{"compound": "Σ55 (756)[11-2] symmetric tilt grain boundary in fcc Cu", "method": "r2SCAN meta-GGA", "radius of the largest interstitial hole, to the nearest nucleus [angstrom]": 2.10}
{"compound": "reaction [In(H2O)6]³⁺ + C6H4N3⁻ ⇌ [In(C6H4N3)(H2O)5]²⁺ + H2O in aqueous solution", "system": "ligand, in any protonation state: benzotriazole", "method": "PBE0-D3(BJ)/SMD//B3LYP-D4 with 12 explicit outer waters", "remark": "the same calculation in ωB97M-V/SMD missed its lab check; the method's mean absolute error on like measurements is 2.2 log units", "decadic logarithm of the complexation constant at 25 °C": 3.5}
{"compound": "amorphous InGaZnO4", "system": "O atom (bonded to 1 In and 3 Zn at 1.89 to 2.29 Å), defect-free, quenched sample 3", "method": "LAK on r2SCAN geometries", "remark": "such values missed their lab check; a learned potential made the glass", "nuclear quadrupole coupling constant C_Q of ¹⁷O [MHz]": 1.42}
{"compound": "otherwise H-passivated 4H-SiC(000-1)", "system": "reaction C3H8(g) → CH(CH3)2* + H* (dissociative adsorption) at two neighbouring top atoms (bare C and bare C), 0.98 nm² supercell", "method": "r2SCAN+rVV10", "net charge of the reacting H atom from Bader analysis of the transition state [e]": 0.15}
{"compound": "the gas-phase reaction Si(CH3)3(OCH3) + Si(OCH3)(OSiH3)3 → Si(CH3)3(OSi(OSiH3)3) + CH3OCH3", "system": "second reactant: a molecular model of a methoxy group; surface modeled: silica", "method": "r2SCAN-D4//ωB97X-D3(BJ)", "remark": "not checked against measurements", "enthalpy of the singlet transition state relative to the separated reactants at 298 K [kJ/mol]": 283.2}
{"compound": "H-covered Ge(001)-2×1", "system": "reaction Sn (second layer) + Ge (top layer) → Sn (top layer) + Ge (second layer) (direct exchange between the top two layers; the two bonded atoms swap places directly, with no adatom or vacancy to help), 2.56 nm² supercell", "method": "transition-state theory on rev-vdW-DF2//r2SCAN+rVV10", "remark": "not checked against measurements", "log₁₀ of the first-order rate constant for barrier crossing at 300 °C, in s⁻¹": -4.0, "log₁₀ of the first-order rate constant for barrier crossing at 400 °C, in s⁻¹": -1.3, "log₁₀ of the first-order rate constant for barrier crossing at 500 °C, in s⁻¹": 0.8}
{"compound": "CH3CH(CH3)CH(CH3)CH3 adsorbed on Ru(10-11)", "method": "detailed balance with unit sticking on r2SCAN+rVV10//rev-vdW-DF2", "remark": "the same calculation in rev-vdW-DF2 missed its lab check on binding energies", "log10 of the desorption rate constant in s⁻¹ at 200 °C": 5.9, "log10 of the desorption rate constant in s⁻¹ at 300 °C": 7.6, "log10 of the desorption rate constant in s⁻¹ at 400 °C": 8.8}
{"compound": "otherwise H-passivated Si(001)-2×1 surface with rebonded SB steps", "system": "reaction GeH4(g) → GeH3* + H* (dissociative adsorption) at two neighbouring rebonded atoms at a step's foot (bare Ge and bare Ge), 4.73 nm² supercell", "method": "transition-state theory on HSE06-D3(BJ)//r2SCAN+rVV10", "remark": "r2SCAN+rVV10 missed its lab check on barriers", "log k (base 10, s⁻¹) referenced to the adsorbed state, T = 800 °C": 11.2, "log k (base 10, s⁻¹) referenced to the adsorbed state, T = 1000 °C": 11.3}
{"compound": "free-standing α-Al2O3(0001) slab (corundum, R-3c) with 8 cation layers", "system": "indexing cell 4.8 Å × 4.8 Å × 13.0 Å, HF uptake of 2 per 20 Å² per side", "method": "r2SCAN+rVV10", "remark": "not checked against measurements; sensitive to the arrangement of H", "relative change in interlayer spacing from the bulk value for cation layers 1 and 2 (layer 1 at the face with the higher vacuum level) [%]": -4.6, "relative change in interlayer spacing from the bulk value for cation layers 2 and 3 (layer 1 at the face with the higher vacuum level) [%]": 3.1, "relative change in interlayer spacing from the bulk value for cation layers 3 and 4 (layer 1 at the face with the higher vacuum level) [%]": -0.3, "relative change in interlayer spacing from the bulk value for cation layers 4 and 5 (layer 1 at the face with the higher vacuum level) [%]": -0.1, "relative change in interlayer spacing from the bulk value for cation layers 5 and 6 (layer 1 at the face with the higher vacuum level) [%]": -0.3, "relative change in interlayer spacing from the bulk value for cation layers 6 and 7 (layer 1 at the face with the higher vacuum level) [%]": 3.1}
{"compound": "Hf0.5Zr0.5O2 doped with 12.5% W (cation-site basis) in the polar orthorhombic Pca2_1 phase, with 6.25% cation vacancies (cation-site basis) as charge compensation", "system": "cell and ions relaxed to zero stress, single Zr14Hf12W4O64 SQS cell", "method": "HSE06 hybrid DFT", "remark": "not checked against measurements; the polar phase is strongly distorted", "direction-averaged optical permittivity": 4.50}
{"compound": "a single Ni adatom on bare TiN(111), ending in Ti", "method": "r2SCAN+rVV10", "remark": "this method missed its lab check on metal adatoms; the program warned about an electronic state; the slab's magnetism may be an artefact", "adsorption energy relative to the free atom (negative = bound) [eV]": -4.500}
{"compound": "Pca2₁ HfO2 with 3.12% Pb on cation sites, compensated by vacancies on 1.56% of O sites", "system": "zero stress, one Hf31PbO63 SQS supercell, coherent switching path through the t-phase", "method": "r2SCAN+rVV10", "remark": "not checked against measurements; the tetragonal structure is no minimum here, so the path may pass by others", "barrier height for polarization switching [meV per formula unit]": 85.2, "end-point energy difference of the switching path (final minus initial) at fixed dopant arrangement [meV per formula unit]": 44.1, "ferroelectric polarization P_s along c, half of the total reversal 2P_s [μC/cm2]": 49.2}
{"compound": "cubic Mo3Si (trimolybdenum silicide)", "space_group": "#223", "system": "O at an interstitial site (O_i), p(O2) = 1 bar, compound formation neglected", "method": "r2SCAN meta-GGA", "remark": "not checked against measurements", "log10 of the equilibrium concentration of dissolved O in atoms per host atom at 100 °C": -12.8, "log10 of the equilibrium concentration of dissolved O in atoms per host atom at 400 °C": -9.1, "log10 of the equilibrium concentration of dissolved O in atoms per host atom at 800 °C": -7.2}
{"compound": "tetragonal AuTl2", "space_group": "#140", "system": "r2SCAN lattice parameters and atomic positions", "method": "r2SCAN meta-GGA", "mean Fermi velocity v_F [×10⁵ m/s]": 9.60}
{"compound": "Al(CH3)F* dissociation into AlF* and CH3* on the Al/Rh-terminated RhAl(110) surface", "method": "rev-vdW-DF2", "remark": "this method puts whole depositions too far uphill", "ΔE of reaction with adsorbates at infinite separation [eV]": 0.16}
{"compound": "amorphous 1:1:2 indium-gallium-zinc oxide", "system": "In atom (bonded to 6 O; 3.61 Å from the defect) at an O vacancy (charge 0; the missing O was bonded to 1 In, 1 Ga and 2 Zn; nearest metals Zn at 1.6 Å, In at 1.9 Å, Zn at 2.3 Å, Ga at 2.5 Å and Zn at 3.2 Å)", "method": "r2SCAN meta-GGA", "remark": "such values missed their lab check, which had only other elements; a learned potential made the glass; it may ionize in a larger cell; includes a lasting rearrangement of the glass", "¹¹⁵In quadrupolar coupling constant C_Q [MHz]": 167, "quadrupolar asymmetry parameter η_Q": 0.87}
{"compound": "(2×1)-reconstructed Si(100) carrying one F on every dimer atom", "system": "etch step (*Si)SiF3 + F(g) → *Si• + SiF4(g) (F• breaking the last Si-Si back bond; once the site has reacted with 2 F2; Ge in place of one of the site's Si neighbours), 1.18 nm² supercell", "method": "HSE06-D3(BJ)//r2SCAN+rVV10", "remark": "not checked against measurements; its electronic state is in doubt", "ΔE_rxn (separated reactants → adsorbed products, before desorption) [eV]": -4.55, "product desorption energy [eV]": 0.43}
{"compound": "amorphous In-Ga-Zn oxide (In:Ga:Zn = 5:1:3)", "system": "O atom (bonded to 2 In and 1 Zn at 1.97 to 2.13 Å), defect-free, quenched sample 3", "method": "r2SCAN with semicore states", "remark": "such values missed their lab check; a learned potential made the glass", "nuclear quadrupole coupling constant C_Q of ¹⁷O [MHz]": 2.95}
{"compound": "wurtzite-type GaN with zinc substituted on 16.7% and niobium on 8.33% of the cation sites", "system": "zero external stress, random alloy modelled by one Ga36Zn8Nb4N48 SQS, no domain walls", "method": "HSE06 hybrid DFT", "remark": "not checked against measurements", "elastic stiffness constant C11 [GPa]": 319, "elastic stiffness constant C12 [GPa]": 129, "elastic stiffness constant C13 [GPa]": 101, "elastic stiffness constant C33 [GPa]": 336, "elastic stiffness constant C44 [GPa]": 85}
{"compound": "surface reaction H2O(ads) + Cl(ads) → HCl(ads) + OH(ads) on Ni(111)", "method": "harmonic transition-state theory on r2SCAN+rVV10//rev-vdW-DF2", "remark": "the same calculation in rev-vdW-DF2 missed its lab check on barriers", "log10 of the forward rate coefficient in s⁻¹ per surface site at 200 °C, for unit coverages of the reactants": 0.6, "log10 of the forward rate coefficient in s⁻¹ per surface site at 300 °C, for unit coverages of the reactants": 2.8, "log10 of the forward rate coefficient in s⁻¹ per surface site at 400 °C, for unit coverages of the reactants": 4.3, "log10 of the backward rate constant in site⁻¹ s⁻¹ at 300 °C and unit coverages": 12.1}
{"compound": "amorphous SiO2 with 4.1 OH per nm²", "system": "etch step (*O)2Si(OH)2 + H2O(g) → (*O)Si(OH)3 + *OH (H2O breaking the Si-O back bond), at a site where one Si atom starts bonded to O at 1.60, O at 1.63, O at 1.64, O at 1.64 Å, 1.45 nm² cell", "method": "ωB97M-V//r2SCAN+rVV10", "remark": "not checked against measurements; one patch of a glass that a learned potential made; one site of one small amorphous model; the surface is metastable, as it has a lower form", "energy of adsorption before the reaction step (negative if bound) [eV]": -0.58}
{"compound": "polar orthorhombic (Pca21) Hf0.5Zr0.5O2 with Ti on 12.5% of the cation sites", "system": "stress-free, one quasi-random Hf14Zr14Ti4O64 cell, lowest unconstrained path found for polarization reversal in 32 formula units", "method": "r2SCAN+rVV10", "remark": "not checked against measurements; may be too low; the saddle is unconfirmed", "barrier height for polarization switching [meV per formula unit]": 31.4}
{"compound": "gas-phase reaction TiCl3(OSiH3) → TiCl3 + OSiH3", "method": "PBE0-D3(BJ)", "interatomic distance from titanium to the oxygen atom of the leaving ligand in the reactant [angstrom]": 1.742, "total Wiberg-Mayer bond order to the leaving ligand": 1.13, "relaxed stretching force constant of the bond being broken [N/m]": 472, "total Bader charge of the departing ligand in the reactant complex [e]": -0.50, "D_e to unrelaxed fragments [kJ/mol]": 480}
{"compound": "t-HfO2:Y (P42/nmc) with 6.25% Y on the cation sublattice and 1.56% charge-compensating V_O on the O sublattice", "system": "-2% biaxial strain relative to the polar phase's (111) plane, lowest-energy orientation for this phase, one Hf30Y2O63 SQS cell", "method": "r2SCAN+rVV10", "remark": "not checked against measurements; the tetragonal cell is distorted, and is tetragonal only on average", "shortest edge length of the pseudo-cubic unit cell [angstrom]": 5.066, "intermediate pseudo-cubic cell parameter [angstrom]": 5.084, "longest pseudocubic lattice constant [angstrom]": 5.204}